Calculated properties

1. WC (P-6m2), dissolved Re, rich limits set by the pure elements or spontaneous vacancies, ignoring other compounds: RPBE on r²SCAN geometries (remark: the same calculation in r2SCAN missed its lab check) activation energy for W-vacancy-mediated diffusion at equilibrium under W-rich conditions, referenced to the most stable site 9.96 eV, equilibrium E_a for W-vacancy-assisted diffusion from the ground-state site, C-rich 9.55 eV
2. thermal RuAl ALD on the Al/Ru-terminated (110) face of RuAl with RuF5 in the first half-cycle and Al(CH3CH(CH2)CH3)3 in the second, doses: 10 Pa for 2 s then 100 Pa for 10 s, with 5 s purges: a mean-field microkinetic model on rev-vdW-DF2 (worse than guessing on published processes) (remark: this model missed its lab check; by-products leave only because the model's crowding weakens their binding; self-limited growth, off the film's composition, with solid C favoured; the amount may depend on the film's assumed reach; the outcome rests on a by-product's vapour pressure, which is very unsure) net growth per cycle (GPC) of Al at 400 °C 3.1 atoms/nm², net growth per cycle (GPC) of Ru at 400 °C 1.6 atoms/nm²
3. an extra Sb atom in amorphous Ta4N, relaxed from the largest voids, mean over sites: DFT-r2SCAN (remark: a learned potential made the glass) q_Bader(Sb) at the lowest-barrier saddle point -1.03 e, Bader volume of Sb at the transition state of the easiest hop 23.6 Å^3, magnetic moment of Sb at the easiest hop's saddle 0 Bohr magnetons, minimum Sb–neighbour separation at the saddle point of the most facile hop 2.64 Å
4. amorphous In-Zn-O with In:Zn = 1:3, Zn atom (bonded to 4 O; 2.36 Å from the defect) at interstitial H (charge -1; as a hydroxyl; nearest metals Zn at 2.4 Å, Zn at 2.9 Å, In at 2.9 Å, Zn at 2.9 Å and In at 3.0 Å): LAK on r²SCAN geometries (remark: such values missed their lab check; a learned potential made the glass; it may ionize in a larger cell; metals trap two of the electrons, and in HSE06 such forms are almost never as stable as charge +1; includes a lasting rearrangement of the glass) nuclear quadrupole coupling constant C_Q of ⁶⁷Zn 14.4 MHz
5. baddeleyite (zirconia), point defect Rh_Zr, charge +1, spin 1, about C1 symmetry, nucleus: Zr with 7 O at 2.03 to 2.32 Å, 3.45 Å from the atom with the most spin: PBEsol on HSE06 geometries (remark: not checked against measurements) e²qQ/h (⁹¹Zr) -19.7 MHz
6. short-circuited Ru(0001)/Hf0.5Zr0.5O2(111)/Ru(0001) capacitor with a polar Pca2_1 film, 6-cation-plane ordered-alloy film, hcp Ru electrodes strained to the film's in-plane lattice, abrupt monodomain model, P referenced to cubic fluorite, top electrode's interfacial plane replaced by W, polarization directed away from the top interface: RPBE on r²SCAN+rVV10 geometries (remark: not checked against measurements) modification-induced shift of the top electron barrier height relative to the unmodified interface -0.24 eV
7. nitrided SiO2 on the polar faces of 4H-SiC, Si atom (bonded to 4 O at 1.59 to 1.68 Å; 2.5 Å from the defect's centre; 3.0 Å into the amorphous SiO2 from the interface at the C face (000-1) of 4H-SiC) at an O vacancy (charge +2; 5.4 Å into the amorphous SiO2 from the interface at the C face (000-1) of 4H-SiC) in a stack: HSE06 ΔSCF (remark: atoms' shifts narrowly missed their lab check; one small model of the interface; not converged with the cell's size; the frozen core made Si's shifts 12% too large in test molecules; includes this model's interface dipole) Si 2p core-level shift relative to the mean binding energy inside defect-free 4H-SiC 2.83 eV
8. aqueous cleavage of the Si-O bond of Si(OSiH3)2(O⁻)-OSiH3 (a cluster model of SiO2 in an alkali) by HF, 3 extra explicit H2O, [etchant] = 1 M, associative pathway: r²SCAN-D4/SMD//B3LYP-D4 (remark: this method missed its lab check) Gibbs energy change ΔG for forming the prereaction complex from the separated reactants at 25 °C -34.9 kJ/mol, Gibbs energy of activation Δ‡G for TS1 measured from the isolated reactants (formation of the Si-F bond, 25 °C) -10.3 kJ/mol, G(adduct intermediate) − G(separated reactants) at 25 °C -26.7 kJ/mol, Gibbs energy at 25 °C of the second transition state, where the silicon–oxygen bond breaks, referenced to infinitely separated reactants 13.8 kJ/mol, ΔG_PC relative to isolated reactants (T = 25 °C) -25.4 kJ/mol
9. niobium replacing one silicon atom in the outermost layer of the (0001) surface of Ti5Si3 terminated by silicon and titanium: RPBE on rescaled rev-vdW-DF2 geometries (remark: the same calculation in rev-vdW-DF2 missed its lab check on pure metals) substitution energy E_sub (Nb on the Si site, elemental solid reference states) 2.73 eV, segregation energy E_seg with respect to the same type of site at a depth of 5.1 Å (negative if this site is favoured) -0.55 eV
10. one Si atom on a free-standing trigonal-prismatic (1H) WS2 monolayer with one missing S in each face at the closest possible spacing, as landed: r²SCAN+rVV10 highest harmonic vibrational frequency of the guest (sheet fixed) 415 1/cm, 2nd highest harmonic normal-mode frequency of the guest with all host atoms fixed 413 1/cm, 3rd highest harmonic vibrational frequency of the guest (sheet fixed) 372 1/cm
11. C on the Si site at the Pnma NiSi(010)/Ta-terminated WC-type TaN(0001) coincidence interface, energetically preferred site, 1.42 nm² of interface per solute atom, 5:19 surface cells matched at 7.4°, mismatch strain of 3.5% and -3% taken up by TaN: DFT-r2SCAN (remark: an idealized interface, with no sites tried inside the TaN) minimum C-Si distance from the solute 1.89 Å, minimum C-Ta distance from the solute 2.15 Å, Bader charge of the C solute -2.29 e, atomic volume of the C solute (Voronoi) 11.3 Å^3
12. rutile tin dioxide (P4_2/mnm), point defect N_O, total magnetization (μB): 1 for q = +4, 2 for q = +3, metastable minimum for q = +4: DD-r²SCAN (remark: it has rearranged away from the named sites; the same atoms are lower as another defect; one charge is never the lowest (negative U); an unsure charge correction; from an extrapolated curve; such values missed their lab check) relaxation energy in charge state +4, from the equilibrium geometry of charge state +3 2.46 eV, relaxation energy in charge state +3, from the equilibrium geometry of charge state +4 4.63 eV
13. h-boron nitride, point defect Si_B, spin magnetic moments of 0 and 1 μB in charge states +1 and 0, respectively: HISS + one-dimensional multiphonon theory with HSE06 coupling (remark: one vibration describes it poorly; from an extrapolated curve; near or past the s-wave limit, so it only shows fast capture; such values missed their lab check badly, and real capture can be far faster) direct non-radiative multiphonon capture cross-section for electrons at room temperature, defect initially in charge state +1 2.3e-13 cm²
14. gas-phase abstraction Ru(EtCp)2 + F → Ru(cyclo[C(CH2CH2)CHCHCHCH])(EtCp) + HF: PW6B95-D3(BJ)//ωB97X-D3(BJ) (remark: the same calculation in ωB97M-V missed its lab check on transition metals' reaction enthalpies) ΔH of reaction at 298 K -141.0 kJ/mol
15. short-circuited Ru(0001)/ZrO2(111)/Ru(0001) capacitor with a polar Pca2_1 film, 6 cation planes thick, hcp Ru strained to fit the film, abrupt single-domain model, polarization counted from cubic fluorite, with 1/2 O removed and 1/2 F added for each outermost cation at its top interface, polarized toward the top interface: LDA on r²SCAN+rVV10 geometries (remark: not checked against measurements) ΔΦ_Bn (top interface, vs. stoichiometric interface) -0.12 eV
16. Cu (fcc) sigma-9 (114)[1-10] symmetric tilt boundary containing Bi, solute swapped for a Cu atom 3.6 Å from the plane of the boundary, one per 1.08 nm² of boundary area: DFT-r2SCAN (remark: this method missed its lab check) E_seg vs. substitutional solute in bulk Cu (E_seg < 0: segregation favored) -0.40 eV